Simulation summary

RPBE//r²SCAN+rVV10 predicts that the reaction Mg(C5H5)2(g) + H* → MgC5H5* + C5H6(g) (exchange with a surface group; the molecule's C atom bonds to the surface group's H atom, and the rest of the molecule stays on the surface) at a surface N adatom on H-covered InN(0001)-(2×2) surface with N adatoms (1.30 nm² surface cell) (remark: not checked against measurements) has an adsorption energy before reaction (negative if bound) of 0.38 eV, a reaction energy (from the separated reactants to the separated products) of 0.73 eV, a reaction energy (from the separated reactants to the adsorbed products, before desorption) of 1.23 eV and a desorption energy of the gaseous product of -0.51 eV.
ωB97M-V//r²SCAN+rVV10 gives the reaction O-Hf(NEtMe)3* + H2O → O-Hf(NEtMe)2(OH)* + HNEtMe (co-reactant's ligand exchange; following O-H* + Hf(NEtMe)4 → O-Hf(NEtMe)3* + HNEtMe; the grafted Hf is bonded to two O of the surface) on hydroxylated m-ZrO₂(1̄11) with 4.5 bridging OH groups per nm² (1.33 nm² surface cell) (remark: not checked against measurements) an adsorption energy before reaction (negative if bound) of -1.31 eV, a reaction energy (from the separated reactants to the separated products) of -0.68 eV, a reaction energy (from the separated reactants to the separated products, at the best site found) of -0.78 eV, a reaction energy (from the separated reactants to the adsorbed products, before desorption) of -0.84 eV and a desorption energy of the gaseous product of 0.16 eV.
HSE06-D3(BJ)//r²SCAN+rVV10 predicts that the reaction SiH2Cl2(g) → SiHCl2* + H* (dissociative adsorption) at the two atoms of one dimer (bare Ge and bare Ge) on clean Si(001)-2×1 with its outermost two layers replaced by Ge (2.36 nm² surface cell) (remark: not checked against measurements) has an adsorption energy before reaction (negative if bound) of -0.61 eV and a reaction energy (from the separated reactants to the product) of -1.81 eV.
RPBE//r²SCAN+rVV10 predicts that the etch step CHF3(g) → CHF2 (on 1 Au) + F (on 2 Au) (CHF3 breaking its C-F bond) on bare Au(111) (1.16 nm² cell) (remark: not checked against measurements) has an adsorption energy before reaction (negative if bound) of 0.13 eV and a reaction energy (from the separated reactants to the product) of 2.19 eV.
r²SCAN+rVV10 gives the reaction Si(SiH3)4(g) → Si(SiH3)3* + SiH3* (dissociative adsorption) at two neighbouring rebonded atoms at a step's foot (bare Si and bare Si) on otherwise H-passivated Si(001)-2×1 surface with rebonded SB steps (4.73 nm² surface cell) (remark: not checked against measurements) an adsorption energy before reaction (negative if bound) of -0.65 eV and a reaction energy (from the separated reactants to the product) of -2.84 eV.
r²SCAN+rVV10 gives the reaction O-GaMe2* + H2O → O-GaMe(OH)* + CH4 (co-reactant's ligand exchange; following O-H* + GaMe3 → O-GaMe2* + CH4; the grafted Ga is bonded to two O of the surface) on amorphous InGaZnO₄ surface with an OH density of 6.9 nm⁻² (1.16 nm² surface cell) (remark: not checked against measurements; one patch of a glass that a learned potential made) an adsorption energy before reaction (negative if bound) of -1.04 eV and a reaction energy (from the separated reactants to the separated products, at the best site found) of -1.33 eV.
HSE06-D3(BJ)//r²SCAN+rVV10 with a CCSD(T) cluster correction predicts that the reaction H(g) + NH2* → NH* + H2(g) (abstraction by a radical) at a surface C atom on 4H-SiC(0001̄) passivated with hydrogen except at the sites involved (adsorbate on an adjacent C: H, cell area: 0.98 nm²) (remark: not checked against measurements) has an adsorption energy before reaction (negative if bound) of 0.09 eV, a reaction energy (from the separated reactants to the separated products) of -0.47 eV, a reaction energy (from the separated reactants to the adsorbed products, before desorption) of -0.55 eV and a desorption energy of the gaseous product of 0.08 eV.
HSE06-D3(BJ)//r²SCAN+rVV10 predicts that the reaction O-H* + SiH3(NiPr2) → O-SiH2(NiPr2)* + H2 (first ligand exchange) on α-cristobalite SiO2(101) with 4.9 single silanols per nm² (1.63 nm² cell) (remark: not checked against measurements) has an adsorption energy before reaction (negative if bound) of -0.87 eV, a reaction energy (from the separated reactants to the separated products) of -1.44 eV, a reaction energy (from the separated reactants to the separated products, at the best site found) of -1.60 eV, a reaction energy (from the separated reactants to the adsorbed products, before desorption) of -1.53 eV and a desorption energy of the gaseous product of 0.09 eV.
RPBE//r²SCAN+rVV10 gives the etch step CH3F(g) → CH3 (on 1 N) + F (on 1 Si) (CH3F breaking its C-F bond) on bare β-Si3N4(0001) (1.50 nm² cell) (remark: not checked against measurements; the surface is metastable, as it has a lower form) an adsorption energy before reaction (negative if bound) of -0.41 eV and a reaction energy (from the separated reactants to the product) of -3.46 eV.
HSE06-D3(BJ)//r²SCAN+rVV10 gives the ligand transfer F* + SiHCl(CH3)2 → Cl* + SiHF(CH3)2, which hands Cl to a top Hf atom (originally bonded to 6 F) on amorphous HfF4 (1.39 nm² cell) (remark: not checked against measurements; one site of one small amorphous model) an adsorption energy before reaction (negative if bound) of -0.84 eV, a reaction energy (from the separated reactants to the separated products) of -0.20 eV, a reaction energy (from the separated reactants to the adsorbed products, before desorption) of -0.99 eV and a desorption energy of the gaseous product of 0.79 eV.
rev-vdW-DF2//r²SCAN+rVV10 gives the reaction EtSH → SEt* + H* (dissociative adsorption) on clean Ru(0001) (1.01 nm² surface cell) (remark: not checked against measurements) an adsorption energy before reaction (negative if bound) of -1.69 eV and a reaction energy (from the separated reactants to the product) of -3.01 eV.
rev-vdW-DF2//r²SCAN+rVV10 gives the ligand transfer F* + SiHCl(CH3)2 → H* + SiFCl(CH3)2, which hands H to a top Zn atom (originally bonded to 4 F and 1 O) on fluorine-passivated wurtzite ZnO(101̄0) with 11.9 fluorine atoms per nm² (1.34 nm² surface cell) (remark: not checked against measurements; the surface is metastable, as it has a lower form) an adsorption energy before reaction (negative if bound) of -0.45 eV and a reaction energy (from the separated reactants to the separated products, in the surface's lowest form found) of -0.46 eV.
RPBE//r²SCAN+rVV10 predicts that the ligand transfer F* + SiCl4 → Cl* + SiFCl3, which hands Cl to a top Al atom (originally bonded to 6 F) on α-AlF3(01-12) at its sixfold site (1.92 nm² cell) (remark: not checked against measurements) has an adsorption energy before reaction (negative if bound) of 0.39 eV, a reaction energy (from the separated reactants to the separated products) of -0.04 eV, a reaction energy (from the separated reactants to the adsorbed products, before desorption) of 0.02 eV and a desorption energy of the gaseous product of -0.07 eV.
HSE06-D3(BJ)//r²SCAN+rVV10 predicts that the reaction SiHCl3(g) → SiHCl2* + Cl* (dissociative adsorption; SiHCl2 goes to the As atom and Cl to the Si atom) at the two atoms of one dimer (bare Si and bare As) on otherwise H-passivated Si(001)-2×1 surface (2.36 nm² surface cell) (remark: not checked against measurements) has an adsorption energy before reaction (negative if bound) of -0.50 eV.
ωB97M-V//r²SCAN+rVV10 gives the etch step CH3F(g) → CH3 (on 1 O) + F (on 1 Ti) (CH3F breaking its C-F bond) on clean (110) facet of rutile-structured TiO₂ (1.15 nm² surface cell) (remark: not checked against measurements; sensitive to the slab's thickness) an adsorption energy before reaction (negative if bound) of -0.77 eV and a reaction energy (from the separated reactants to the product) of -1.88 eV.
r²SCAN+rVV10 predicts that the reaction SiH4(g) → SiH3* + H* (dissociative adsorption; SiH3 goes to the Ge atom and H to the Sn atom) at the two atoms of one dimer (bare Ge and bare Sn) on otherwise H-covered Ge(001)-2×1 (2.56 nm² cell) (remark: not checked against measurements) has an adsorption energy before reaction (negative if bound) of -0.30 eV and a reaction energy (from the separated reactants to the product) of -1.33 eV.